Q: What does r2SCAN ΔSCF on r2SCAN+rVV10 geometries give for an S atom (in C2H5S; bonded to C, and to Si of the surface) of the adsorbed product of the step OH* + EtSH → SEt* + H2O on am-SiO₂ with a surface OH concentration of 4.1 per nm² (coverage 0.69 per nm²) (remark: not checked against measurements; one small patch, and a learned potential made the glass; the surface is metastable, as it has a lower form; the product may have lower forms)?
A: The shift in sulfur 2p3/2 binding energy from that of sulfur bonded to hydrogen and carbon in ethanethiol vapour is -0.81 eV, the initial-state part of the S 2p3/2 shift (relative to S bonded to H and C in gaseous EtSH) is 0.44 eV and the final-state (screening) part of the S 2p3/2 shift (relative to S bonded to H and C in gaseous EtSH) is -1.25 eV.

Q: What does RPBE + defect scattering theory give for a germanium-on-silicon substitution (GeSi) in MoSi₂ in I4/mmm (remark: not checked against measurements; only the initial slope, as a whole at.% may add far less)?
A: The average residual resistivity per at.% over crystal directions, dilute limit is 0.151 μΩ cm per at.%.

Q: What does harmonic transition-state theory on r2SCAN+rVV10//rev-vdW-DF2 give for the reaction CH3NC(CH3)NCH* → CH3NC(CH3)NC* + H* on Al/Rh-terminated RhAl(110) (remark: the same calculation in rev-vdW-DF2 missed its lab check on barriers)?
A: The log10(k1/s⁻¹), forward step, T = 200 °C is 3.5, the log10(k1/s⁻¹), forward step, T = 300 °C is 5.2, the log10(k1/s⁻¹), forward step, T = 400 °C is 6.4 and the log10 of the site-normalized backward rate constant in s⁻¹ at unit coverages, 300 °C is 3.9.

Task: estimate the rev-vdW-DF2//r2SCAN+rVV10 result for the reaction Ge2H6(g) + H* → GeH3* + GeH4(g) (exchange with a surface group; the molecule's Ge atom gives one of its own H atoms to the leaving group, and takes the surface's) at a surface Ge atom next to Ge on H-covered Si(001)-2×1 (2.36 nm² cell) (remark: not checked against measurements).
Answer: activation energy with respect to the adsorbed reactant 1.44 eV, ETS relative to separated reactants 1.10 eV, activation energy of the reverse reaction starting from the adsorbed products 1.59 eV and Ea,overall incl. desorption (largest energy increase from any state to a later one) 1.44 eV